α-cristobalite SiO2(101) with 4.9 NH2 per nm², reaction BuSH → SBu* + H* (by S-H scission, opening one of the surface's Si-O bonds; BuSH = butanethiol), 1.63 nm² cell, gas at 10 Pa / transition-state theory on HSE06-D3(BJ)//r²SCAN+rVV10 (remark: r2SCAN+rVV10 missed its lab check on sticking probabilities; the slab has a lower form; the surface is metastable, as it has a lower form; with estimated vibrations) / log10 of the rate constant of the reaction from the adsorbed state in s⁻¹ (250 °C) -7.9
Ru(0001) (clean surface), reaction Ru(dmbd)(CO)3 → C9H9O3Ru* + H* (by C-H scission; Ru(dmbd)(CO)3 = tricarbonyl(2,3-dimethylbutadiene)ruthenium) at a full inhibitor layer of acetylacetone (enol) (bound by Hacac → C5H7O2* + ½ H2; 2.5 per nm²), less one molecule per cell,, 1.57 nm² cell, gas at 10 Pa / transition-state theory on optB88-vdW//r²SCAN+rVV10 (remark: not checked against measurements; the inhibitors move aside, over an unknown barrier; with estimated vibrations) / log10 of the rate constant of the reaction from the adsorbed state in s⁻¹ (250 °C) 9.2